Calculated properties

Al₇Co₂Fe₂ (C2/m), substitutional nickel on the iron site, 1 of 6 replaced by HSEsol (remark: doubtful: the run may have ended in a false, metastable or unconverged electronic or spin state) → density of states within about 0.4 eV of the Fermi energy 0.164 states/eV per atom, spin polarisation near the Fermi level 12.19 %, M_tot per cell 14.51 Bohr magnetons, largest local spin magnetic moment μ_spin 2.393 Bohr magnetons
AlGaHgS₃Se (P1), neutral gallium vacancy defect, 35 atoms/cell by r2SCAN+rVV10 → calculated maximum bandgap in the neighbourhood of the Fermi energy 0.996 eV, calculated energy gap between occupied and unoccupied states 0.321 eV
Mg5La2Y (I4/mmm), (110) surface, 12.9 Å film by MS-PBEl → work function Φ 3.18 eV
Zr₂Br₅Cl (Amm2), neutral zirconium interstitial, vs. pure elements, 32 atoms/cell by PET-MAD-S 1.6+D3(BJ) (machine-learned potential) → E_form 1.39 eV
In₆PtSr₂ (P3̄m1), (101̄0) face, 5.7 Å thick by r²SCAN → work function Φ 2.84 eV
Mo₇Nb (R3̄m), substitutional tantalum on the niobium site, 1 of 4 replaced by r²SCAN → energy of substitution -0.13 eV
Al₃Ag₄ (Immm), (100) face, 7.6 Å thick by v2-sregTM → calculated bandgap energy 0.00 eV
Al₃Pd₄Hf (R3̄m), substitutional tantalum on the hafnium site, 1 of 4 replaced by r²SCAN → lattice parameter along the a axis 4.407 angstrom, c-axis length 21.71 angstrom, ⟨dNN⟩ (dopant site, 14-fold coordination) 2.885 angstrom, change in average atomic volume -0.533 %
Mg8LaSb6 (R-3), (11-20) surface, 8.1 Å film by WC → density of states within about 0.2 eV of the Fermi energy 0.289 states/eV per atom
CrB-type NiB, substitutional lithium on the nickel site, 1 of 12 replaced by GGA-PBEsol → density of states within about 0.4 eV of the Fermi energy 0.321 states/eV per atom
Ba2CaAg2S4 (C2/m), neutral Ag vacancy, 36-atom cell by GGA-PBEsol → average outward relaxation of the first-neighbor shell around the defect -0.030 angstrom, displacement d_max of the most displaced host atom 0.133 angstrom
ZnNa₂PH (P2₁/m), (100) face, 12.0 Å thick by r2SCAN+D3(BJ)-ATM → surface formation energy 0.42 J/m2
B20 FeSi, substitutional nickel on the iron site, 1 of 16 replaced by WC (remark: doubtful: it includes the strain energy of another functional's geometry) → energy of substitution 0.08 eV
Ni2AuZn (P4/mmm) by SevenNet-l3i5 (machine-learned potential) → c44 59.55 GPa, Poisson's ratio (Hill) 0.366, vL (polycrystal) 4.133 km s⁻¹, isotropic aggregate VS 1.902 km s⁻¹, elastic Debye temperature θD 268.2 K
Fr₂HCl (R3̄m), (101̄0) face, 8.2 Å thick by r²SCAN → E_vac − E_CBM 0.84 eV
Co3In2O8 (C2/m) by HSE → density of states within about 0.4 eV of the Fermi energy 0.035 states/eV per atom, spin polarisation near the Fermi level -98.77 %, largest local spin magnetic moment μ_spin 0.293 Bohr magnetons
In₃AlGaBP₆ (Cm) by HSE → mass per unit volume 4.182 g/cm^3, average nearest-neighbour interatomic distance 2.282 angstrom, lattice parameter along the a axis 20.37 angstrom, lattice parameter b 3.863 angstrom, c-axis length 6.438 angstrom, β (conventional cell) 90.05 deg
In₃Mg₂ (R3̄m), (0001) face, 12.2 Å thick by EV93 → work function Φ 3.54 eV
Al₅GaSrBa₄ (P6̄m2), neutral aluminum-on-barium antisite (14-fold site), 44 atoms/cell by r²SCAN → average outward relaxation of the first-neighbor shell around the defect -0.164 angstrom, displacement d_max of the most displaced host atom 0.656 angstrom
Cu₂Rh₃Y (P6/mmm), neutral copper-on-rhodium antisite, 36 atoms/cell by r²SCAN → average outward relaxation of the first-neighbor shell around the defect -0.037 angstrom, displacement d_max of the most displaced host atom 0.065 angstrom
B₃P₂As (P3m1), (112̄0) face, 6.5 Å thick by r²SCAN → surface formation energy 1.83 J/m2
AuAg₃S₂ (Ibam), (010) face, 19.0 Å thick by MS1 → ionization potential 4.70 eV
D019 InTi₃ (P6₃/mmc), substitutional zirconium on the indium site, 16.7% Zr doping by r²SCAN → lattice parameter along the a axis 5.924 angstrom, c-axis length 4.781 angstrom, ⟨dNN⟩ (dopant site, 12-fold coordination) 2.956 angstrom, change in average atomic volume 1.022 %
wurtz-stannite CdCu₂SiS₄, substitutional zirconium on the copper site, 25% Zr doping by r²SCAN → ⟨dNN⟩ (dopant site, 4-fold coordination) 2.614 angstrom, change in average atomic volume 5.261 %